{"compound": "Y₂FeCo₂", "space_group": "Immm", "method": "r²SCAN", "mean atomic volume [A^3/atom]": 18}